Calculated properties

At the GAM level, InGa3Se4 (Pm-3m) shows a volume of 25.0 Å³ per atom.

At the HISS level, LiBa2CuP2 (11-20) (No. 187) (d_slab = 4.3 Å) shows an electron affinity of 1.43 eV.

At the DFT-PBEsol level, neutral antisite Mn on the Au sublattice (site 1 of 3) in MnAu3 (No. 69) (32-atom host supercell) shows a mean outward shift of the defect site's first shell of neighbours of -0.037 Å and a largest shift of a host atom of 0.080 Å.

According to DFT (LDA), Se at the Te position (next to 3 Ag and 3 Sb) in Ag4GeSb3Te8 (No. 166) (Se doping level: 6.25%) has a density of states within about 0.4 eV of the Fermi level of 0.307 states/eV per atom.

According to DFT-HSE06, Zr substituting for Sr (next to 12 Al, 1 Ca and 3 Sr) in Sr3CaAl8 (Cm) (1 in 9) has a density of states within about 0.4 eV of the Fermi level of 0.420 states/eV per atom.

At the DFT-HSE06 level, Cd4ZnSTe4 (11-20) (No. 160) (d_slab = 8.9 Å) shows an ionization potential of 5.89 eV.

According to r²SCANh, Zn substituting for Cu (site 2 of 2) in BaSrCu (P1) (1 in 12) has a largest spin moment on one atom of 0.108 μB.

At the r²SCAN+rVV10 level, Sn at the Mg position in anti-bixbyite magnesium nitride (1-in-24 replacement) shows a substitution energy of 3.61 eV.

At the DFT-HSE06 level, the (110) surface of Ag4TeSe5 (I4/m) (12.3 Å film) (remark: doubtful: it includes the strain energy of another functional's geometry) shows a surface energy of 0.27 J/m².

According to DFT-HSE06, Rb2SiS3 (C2/m) has a calculated widest gap near the Fermi level of 3.928 eV and a calculated gap between filled and empty levels of 3.928 eV.

At the SG4 level, Sc3Pd2Ni (10-10) (No. 164) (d_slab = 11.8 Å) (remark: doubtful: it includes the strain energy of another functional's geometry) shows a surface energy of 1.59 J/m².

At the SevenNet-0 (machine-learned potential) level, Na2ZnFeF6 (No. 38) shows a volume of 12.2 Å³ per atom.

According to rMS-RPBEl, Zr2Fe8SiGe3 (No. 38) (remark: doubtful: it includes the strain energy of another functional's geometry) has an energy of mixing from ZrFe4Si2 and ZrFe4Ge2 in the P42/mnm structure of -0.719 meV/atom.

According to DFT-r2SCAN, Y2SnC (11-20) (No. 166) (d_slab = 5.4 Å) has a work function of 2.70 eV.

According to HSEsol, a neutral Se monovacancy (next to 2 Sb and 1 Sc) in a sheet of ScSbSe2Te (30-atom host supercell) (remark: doubtful) has an electron affinity of 4.17 eV.

According to r²SCAN+D3(BJ)-ATM, Cl at the F position (2-fold site) in SrYF5 (No. 15) (1-in-20 replacement) (remark: doubtful: it includes the strain energy of another functional's geometry) has a substitution energy of 2.93 eV.